Calculated properties

compound  symmetry  functional  static dielectric constant
K₃Ta₂PO₉  P-3m1  DFT-r2SCAN  63.8